AgLiB2C2 (#164)
functional: vdW-DF-cx
remark: doubtful: it includes the strain energy of another functional's geometry
E_f: -0.02 eV per atom

ordered In0.25Al0.75N (#156), pressure: 8 GPa
functional: GGA-PBEsol
static εr: 9.4

KLaZr2O6 (I-42m)
functional: PBEsol+D3(BJ)
E_f: -3.31 eV per atom

OsSb2 (Pnnm)
functional: optB88-vdW
remark: doubtful
effective mass of electrons: 0.82 m_e